r2SCAN run on Zr4C2AsS (P-6m2) finished: ε1 at 633 nm = 2.2, imaginary part of the dielectric function at 633 nm = 13